Compound  Space group  System  Functional  Remark  Surface energy per unit area [J/m²]
GeSiB31As31  R3m  (10-11) surface  r2SCAN meta-GGA  may be polar  1.7